V$_{8}$O$_{15}$ (space group P$\bar{1}$, no. 2) (uniaxially strained by +1.5% along [010]) was studied in r2SCAN+D3(BJ), where its theoretical band gap equals 0.00 eV.

Within r2SCAN meta-GGA, Mn$_{14}$CrCo (space group P4/mmm, no. 123) (under 12 GPa pressure) is found to have a change in volume of -3.587 %.

Within r2SCAN+D3(BJ), RbAsH6 (space group Pmmm) (at 2.5 GPa) is found to have a volume of 12.0 Å³ per atom.

BaAgAl$_{6}$ (space group P4/mmm, no. 123) (same cell size and shape as BaAgZn$_{6}$) was studied in DFT (PBEsol), where its density of states within about 0.2 eV of the Fermi level equals 0.277 states/eV per atom.